Computed values

| compound | symmetry | case | theory | result |
|---|---|---|---|---|
| HfFe₄Al₈ | I4/mmm, no. 139 | Fe-site Mn, dopant: Mn, 25% | DFT (LDA) | near-Fermi-level density of states (DOS, window half-width ≈ 0.4 eV) 0.685 states/eV per atom; spin polarisation near the Fermi level -6.62 %; net μ_spin per cell 4.602 μB; largest local magnetic moment (spin contribution) 1.302 μB |
| La₃AlO | Cmcm, no. 63 | La-site Zr (15-fold site), 1 in every 18 substituted | r2SCAN+rVV10 | energy of substitution 0.4 eV |
| CeNi2As2 | P4/nmm | - | DFT (r2SCAN) | near-Fermi-level density of states (DOS, window half-width ≈ 0.2 eV) 1.186 states/eV per atom |
| Ba₄AgGe | C2/c, no. 15 | - | DFT (r2SCAN) | near-Fermi-level density of states (DOS, window half-width ≈ 0.4 eV) 0.872 states/eV per atom |